We ran SCAN on orthorhombic ordered Ta0.75Nb0.25Ru (Imm2) (remark: doubtful: it includes the strain energy of another functional's geometry) and found that its energy of mixing from TaRu and NbRu in the Cmmm structure is 0.030 meV/atom.